Computed values

3C-SiC, molybdenum atom occupying a silicon lattice site, charge +2, no free-carrier scattering, 1e20 defects/cm³
functional: r2SCAN + T-matrix and Boltzmann transport
remark: this method missed its lab check on dopants that give free carriers; the defect's scattering is probably a little low; may not be converged in the phonon mesh
LTC at 300 K with the defect modelled solely by changes in interatomic force constants: 328 W/mK

rutile GeO2 (P42/mnm), F on O's site, charge +1, no free-carrier scattering, 1e20 defects/cm³, averaged over directions
functional: HSE06 (partly with r2SCAN force constants) + T-matrix and Boltzmann transport
remark: the same calculation in r2SCAN missed its lab check on dopants that give free carriers; the defect's scattering is probably a little low
lattice thermal conductivity (T = 300 K, boundary mean free path Λ_b = 20 nm): 14.2 W/mK
lattice thermal conductivity (T = 300 K, boundary mean free path Λ_b = 100 nm): 25.3 W/mK
lattice thermal conductivity (T = 300 K, boundary mean free path Λ_b = 1000 nm): 38.6 W/mK

β-Si₃N₄, hydrogen interstitial, charge +1, no free-carrier scattering, 1e20 defects/cm³, averaged over directions
functional: HSE06 (partly with r2SCAN force constants) + T-matrix and Boltzmann transport
remark: the same calculation in r2SCAN missed its lab check on dopants that give free carriers; the defect's scattering is probably a little low; this method makes the pure crystal's conductivity far too high
lattice thermal conductivity (T = 300 K, boundary mean free path Λ_b = 20 nm): 23.3 W/mK
lattice thermal conductivity (T = 300 K, boundary mean free path Λ_b = 100 nm): 58.1 W/mK
lattice thermal conductivity (T = 300 K, boundary mean free path Λ_b = 1000 nm): 121 W/mK

zinc-blende GeSi (F-43m), Er on Si's site, ordered model, charge +1, Er relaxed off the site, no free-carrier scattering, 1e20 defects/cm³
functional: HSE06 (partly with r2SCAN force constants) + T-matrix and Boltzmann transport
remark: the same calculation in r2SCAN missed its lab check on dopants that give free carriers; rough, as its electronic state depends on the k-points; the real, disordered material conducts heat much less well
lattice thermal conductivity κ_L at 300 K in the mass-only approximation for defect scattering: 48.0 W/mK
LTC at 300 K with the defect modelled solely by changes in interatomic force constants: 34.5 W/mK

ZnInGaO₄ (R3m, #160), phosphorus atom occupying an oxygen lattice site, ordered model, (3 Ga + 1 Zn)-coordinated O site, charge -1, no free-carrier scattering, averaged over directions
functional: HSE06 (partly with r2SCAN force constants) + T-matrix and Boltzmann transport
remark: the same calculation in r2SCAN missed its lab check on dopants that give free carriers; the defect's scattering is probably a little low; the real, disordered material conducts heat much less well
300 K lattice thermal conductivity at a defect density of 1E17 cm-3: 25.4 W/mK
κ_lat(300 K) at a defect concentration of 1×10¹⁸ cm⁻³: 25.1 W/mK
300 K lattice thermal conductivity at a defect density of 1E19 cm-3: 23.2 W/mK
phononic thermal conductivity at 300 K with 1 × 10²⁰ defects per cubic centimeter: 16.7 W/mK
phononic thermal conductivity at 300 K with 1 × 10²¹ defects per cubic centimetre: 8.36 W/mK

α-Ga2O3 (R-3c), Na on Ga's site, charge -2, no free-carrier scattering, 1e20 defects/cm³, averaged over directions
functional: r2SCAN + T-matrix and Boltzmann transport
remark: this method missed its lab check on dopants that give free carriers; the defect's scattering is probably a little low
lattice thermal conductivity (T = 300 K, boundary mean free path Λ_b = 20 nm): 5.56 W/mK
lattice thermal conductivity (T = 300 K, boundary mean free path Λ_b = 100 nm): 8.58 W/mK
lattice thermal conductivity (T = 300 K, boundary mean free path Λ_b = 1000 nm): 12.7 W/mK

GaAs, calcium atom occupying a gallium lattice site, charge -1, no free-carrier scattering, 1e20 defects/cm³
functional: r2SCAN + T-matrix and Boltzmann transport
remark: this method missed its lab check on dopants that give free carriers; the defect's scattering is probably a little low
lattice thermal conductivity (T = 300 K, boundary mean free path Λ_b = 20 nm): 5.41 W/mK
lattice thermal conductivity (T = 300 K, boundary mean free path Λ_b = 100 nm): 9.86 W/mK
lattice thermal conductivity (T = 300 K, boundary mean free path Λ_b = 1000 nm): 14.9 W/mK

AlN, gallium atom occupying an aluminum lattice site, neutral, 1e20 defects/cm³, averaged over directions
functional: r2SCAN + T-matrix and Boltzmann transport
remark: this method missed its lab check
lattice thermal conductivity κ_L at 300 K in the mass-only approximation for defect scattering: 193 W/mK
LTC at 300 K with the defect modelled solely by changes in interatomic force constants: 329 W/mK

ZnO, nickel atom occupying a zinc lattice site, charge +1, 3 unpaired electrons, no free-carrier scattering, 1e20 defects/cm³
functional: PBEsol (partly with r2SCAN force constants) + T-matrix and Boltzmann transport
remark: the same calculation in r2SCAN missed its lab check on dopants that give free carriers; the defect's scattering is probably a little low; leaves out scattering by the defect's spin or reorientation
in-plane (⊥ c) lattice thermal conductivity at 300 K: 41.9 W/mK
κ_L ∥ c at 300 K: 45.4 W/mK

Si, substitutional cobalt atom, charge -1, no free-carrier scattering, 1e20 defects/cm³
functional: r2SCAN + T-matrix and Boltzmann transport
remark: this method missed its lab check on dopants that give free carriers; rough, as its electronic state depends on the k-points; its structure depends on the supercell's size
lattice thermal conductivity (T = 300 K, boundary mean free path Λ_b = 20 nm): 12.2 W/mK
lattice thermal conductivity (T = 300 K, boundary mean free path Λ_b = 100 nm): 21.9 W/mK
lattice thermal conductivity (T = 300 K, boundary mean free path Λ_b = 1000 nm): 31.0 W/mK

monoclinic HfO₂, hydrogen atom occupying an oxygen lattice site, threefold O site, charge +1, no free-carrier scattering, 1e20 defects/cm³, averaged over directions
functional: HSE06 (partly with r2SCAN force constants) + T-matrix and Boltzmann transport
remark: the same calculation in r2SCAN missed its lab check on dopants that give free carriers; the host's anharmonic force constants fit less well than usual
lattice thermal conductivity κ_L at 300 K in the mass-only approximation for defect scattering: 13.0 W/mK

AlAs, phosphorus atom occupying an aluminum lattice site, charge +2, no free-carrier scattering, 1e20 defects/cm³
functional: PBEsol (partly with r2SCAN force constants) + T-matrix and Boltzmann transport
remark: the same calculation in r2SCAN missed its lab check on dopants that give free carriers; the defect's scattering is probably a little low
lattice thermal conductivity (T = 300 K, boundary mean free path Λ_b = 20 nm): 6.56 W/mK
lattice thermal conductivity (T = 300 K, boundary mean free path Λ_b = 100 nm): 14.7 W/mK
lattice thermal conductivity (T = 300 K, boundary mean free path Λ_b = 1000 nm): 30.0 W/mK

MgO, nitrogen atom occupying an oxygen lattice site, charge -1, no free-carrier scattering
functional: r2SCAN + T-matrix and Boltzmann transport
remark: this method missed its lab check on dopants that give free carriers; the defect's scattering is probably a little low
300 K lattice thermal conductivity at a defect density of 1E17 cm-3: 53.8 W/mK
κ_lat(300 K) at a defect concentration of 1×10¹⁸ cm⁻³: 53.7 W/mK
300 K lattice thermal conductivity at a defect density of 1E19 cm-3: 53.5 W/mK
phononic thermal conductivity at 300 K with 1 × 10²⁰ defects per cubic centimeter: 51.1 W/mK
phononic thermal conductivity at 300 K with 1 × 10²¹ defects per cubic centimetre: 40.3 W/mK

α-Al₂O₃, strontium atom occupying an aluminum lattice site, charge -1, Sr relaxed off the site, no free-carrier scattering, 1e20 defects/cm³, averaged over directions
functional: HSE06 (partly with r2SCAN force constants) + T-matrix and Boltzmann transport
remark: the same calculation in r2SCAN missed its lab check on dopants that give free carriers; the defect's scattering is probably a little low
lattice thermal conductivity (T = 300 K, boundary mean free path Λ_b = 20 nm): 10.2 W/mK
lattice thermal conductivity (T = 300 K, boundary mean free path Λ_b = 100 nm): 15.4 W/mK
lattice thermal conductivity (T = 300 K, boundary mean free path Λ_b = 1000 nm): 22.0 W/mK

wurtzite GaN (P63mc), Br on N's site, charge +2, no free-carrier scattering, 1e20 defects/cm³, averaged over directions
functional: PBEsol (partly with r2SCAN force constants) + T-matrix and Boltzmann transport
remark: the same calculation in r2SCAN missed its lab check on dopants that give free carriers; the defect's scattering is probably a little low
lattice thermal conductivity (T = 300 K, boundary mean free path Λ_b = 20 nm): 14.2 W/mK
lattice thermal conductivity (T = 300 K, boundary mean free path Λ_b = 100 nm): 27.9 W/mK
lattice thermal conductivity (T = 300 K, boundary mean free path Λ_b = 1000 nm): 49.1 W/mK

GaP, boron atom occupying a phosphorus lattice site, charge -2, no free-carrier scattering
functional: r2SCAN + T-matrix and Boltzmann transport
remark: this method missed its lab check on dopants that give free carriers; the defect's scattering is probably a little low
300 K lattice thermal conductivity at a defect density of 1E17 cm-3: 104 W/mK
κ_lat(300 K) at a defect concentration of 1×10¹⁸ cm⁻³: 103 W/mK
300 K lattice thermal conductivity at a defect density of 1E19 cm-3: 101 W/mK
phononic thermal conductivity at 300 K with 1 × 10²⁰ defects per cubic centimeter: 82.2 W/mK
phononic thermal conductivity at 300 K with 1 × 10²¹ defects per cubic centimetre: 43.6 W/mK

zinc-blende BP, oxygen atom occupying a phosphorus lattice site, charge +1, no free-carrier scattering, 1e20 defects/cm³
functional: PBEsol (partly with r2SCAN force constants) + T-matrix and Boltzmann transport
remark: the same calculation in r2SCAN missed its lab check on dopants that give free carriers
lattice thermal conductivity (T = 300 K, boundary mean free path Λ_b = 20 nm): 26.3 W/mK
lattice thermal conductivity (T = 300 K, boundary mean free path Λ_b = 100 nm): 59.2 W/mK
lattice thermal conductivity (T = 300 K, boundary mean free path Λ_b = 1000 nm): 112 W/mK

zinc-blende BAs, copper interstitial, charge +1, no free-carrier scattering
functional: HSE06 (partly with r2SCAN force constants) + T-matrix and Boltzmann transport
remark: the same calculation in r2SCAN missed its lab check on dopants that give free carriers
300 K lattice thermal conductivity at a defect density of 1E17 cm-3: 1590 W/mK
κ_lat(300 K) at a defect concentration of 1×10¹⁸ cm⁻³: 1330 W/mK
300 K lattice thermal conductivity at a defect density of 1E19 cm-3: 590 W/mK
phononic thermal conductivity at 300 K with 1 × 10²⁰ defects per cubic centimeter: 160 W/mK
phononic thermal conductivity at 300 K with 1 × 10²¹ defects per cubic centimetre: 57.8 W/mK

monoclinic ZrO2 (P21/c), interstitial H, charge +1, no free-carrier scattering, 1e20 defects/cm³, axes a < b < c
functional: r2SCAN + T-matrix and Boltzmann transport
remark: this method missed its lab check on dopants that give free carriers; the defect's scattering is probably a little low; the host's anharmonic force constants fit less well than usual
lattice thermal conductivity along the a axis at 300 K: 10.2 W/mK
phonon thermal conductivity in the b direction at 300 K: 11.9 W/mK
lattice thermal conductivity κ_L along c* at 300 K: 9.03 W/mK

C (Fd3̄m, #227)
functional: HSE06 (partly with r2SCAN force constants) + Boltzmann transport (3- and 4-phonon scattering)
remark: only informally compared with measurements
isotopically pure lattice thermal conductivity at 300 K: 3630 W/mK

InP, antimony atom occupying an indium lattice site, charge +1, 1 unpaired electron, no free-carrier scattering, 1e20 defects/cm³
functional: r2SCAN + T-matrix and Boltzmann transport
remark: this method missed its lab check on dopants that give free carriers; the defect's scattering is probably a little low; leaves out scattering by the defect's spin or reorientation
LTC at 300 K with the defect modelled solely by changes in interatomic force constants: 20.5 W/mK